Computed values

[PET-OMAD-S (machine-learned potential)] Pd4Se5S3 (R3, no. 146) (remark: doubtful: the cell and its end members may not have kept one structure): energy of mixing from PdSe2 and PdS2 in the Pa-3 structure = 17.20 meV/atom